Cs3Bi2Cl9 (space group No. 164) / r2SCAN+rVV10 / maximum Brillouin figure of merit n⁷p²/(ρv): 466.6 10⁻⁹ m² s/kg / orientation-averaged dn/dp: 50.48 10⁻³ per GPa / maximum stress-optic constant C: 6 per TPa / maximum acousto-optic figure of merit M2 for longitudinal waves: 40.26 10⁻¹⁵ s³/kg
In3NbTe4 (space group I-43m) / r2SCAN+rVV10 / cell volume per atom: 34.0 A^3/atom
Li10Hf2MoN8 (space group No. 4) / r²SCAN / cell volume per atom: 9.9 A^3/atom
inverse perovskite La3InN / r²SCAN / total magnetic moment per atom: 0.00 μ_B/atom
YPtSi (space group No. 62), no spin / r²SCAN / crystal density: 9.27 g/cm3 / cohesive energy of the solid: 6.11 eV/atom / D(EF): 0.41 per eV per atom
LuMoN3 (space group No. 33) / r²SCAN / high-frequency dielectric constant ε∞: 12.18
beta-GaO(OH) (space group No. 31) / r2SCAN+rVV10, harmonic / r2SCAN-calculated lowest optical vibrational frequency at Γ (minus sign for imaginary modes): 157 cm⁻¹ / highest Γ-point phonon frequency without LO-TO splitting (r2SCAN): 2597 cm⁻¹ / r2SCAN frequency of the softest cell-doubling mode (imaginary shown as negative): 103 cm⁻¹ / max. imag. phonon freq. (r2SCAN, listed as negative, 0 if none): 0 cm⁻¹ / maximum phonon frequency (r2SCAN): 2804 cm⁻¹ / average phonon frequency (r2SCAN): 715 cm⁻¹
wurtzite GaSb / r2SCAN+rVV10 / crystal density: 5.59 g/cm3 / E_hull (compound itself excluded from the hull): 12 meV atom⁻¹ / cohesive energy of the solid: 3.11 eV/atom; vs experiment: GaSb (F-43m): cohesive energy 139 kcal/mol (four-coordinate structure); GaSb (zincblende, F-43m): density 5.62 g/cm³